DFT results

At the GGA-PBEsol level, orthorhombic Co3Pd in Imm2 shows a lowest zone-centre optic mode frequency (negative when imaginary) of 134.8 cm^-1.

According to DFT-LDA, monoclinic SnPtS4 in P2/m has a lowest zone-centre optic mode frequency (negative when imaginary) of 103.5 cm^-1.

According to PET-OMat-S (machine-learned potential), monoclinic Ni2Al5 in C2/m has a lowest zone-centre optic mode frequency (negative when imaginary) of 134.6 cm^-1.

According to PET-OMat-S (machine-learned potential), TiTaGe2Si2 in F222 has a lowest zone-centre optic mode frequency (negative when imaginary) of 125.8 cm^-1.

At the MACE-MPA-0 (machine-learned potential) level, rhombohedral Al2NP in R-3m shows a lowest zone-centre optic mode frequency (negative when imaginary) of 164.1 cm^-1.

At the PET-OMat-S (machine-learned potential) level, orthorhombic Cd2ZnSeTe2 in Imm2 shows a lowest zone-centre optic mode frequency (negative when imaginary) of 35.73 cm^-1.

According to PET-OMat-S+D3(BJ) (machine-learned potential), trigonal Sc2InAl3N6 in P31m has a lowest zone-centre optic mode frequency (negative when imaginary) of 154.6 cm^-1.

At the PET-MAD-S 1.6 (machine-learned potential) level, orthorhombic ZrTiSi2 in Pmn2_1 shows a lowest zone-centre optic mode frequency (negative when imaginary) of 153.4 cm^-1.

According to GGA-PBEsol, tetragonal Cd5S2Se2Te in I-4m2 has a lowest zone-centre optic mode frequency (negative when imaginary) of 29.08 cm^-1.

According to SevenNet-l3i5+D3(BJ) (machine-learned potential), rhombohedral Ga4AlSb5 in R3m has a lowest zone-centre optic mode frequency (negative when imaginary) of 26.38 cm^-1.

At the PET-MAD-S 1.6+D3(BJ) (machine-learned potential) level, monoclinic In2Al2BAs5 in Cm shows a lowest zone-centre optic mode frequency (negative when imaginary) of 52.04 cm^-1.

According to SevenNet-0 (machine-learned potential), tetragonal ZrRuNiSi2 in I-4m2 has a lowest zone-centre optic mode frequency (negative when imaginary) of 114.6 cm^-1.

At the GGA-PBEsol level, monoclinic BeZnSTe in Cm shows a lowest zone-centre optic mode frequency (negative when imaginary) of 51.02 cm^-1.

At the PET-OMat-S (machine-learned potential) level, orthorhombic PtNiGeSi in Pmn2_1 shows a lowest zone-centre optic mode frequency (negative when imaginary) of 67.74 cm^-1.

At the SevenNet-l3i5 (machine-learned potential) level, tetragonal HfZr2CN2 in I4mm shows a lowest zone-centre optic mode frequency (negative when imaginary) of 117.2 cm^-1.

According to PBE+D3(BJ), monoclinic NbSnS4 in P2/m has a lowest zone-centre optic mode frequency (negative when imaginary) of 11.99 cm^-1.